Compound, Space group, Method, Result
trigonal Ba2H2Se, P-3m1, PET-OMat-S (machine-learned potential), lowest Γ-point phonon frequency excluding acoustic modes (imaginary reported as negative) 68.07 1/cm
rhombohedral F6MgSn, R-3, HSE06 hybrid DFT, theoretical band gap 7.7 eV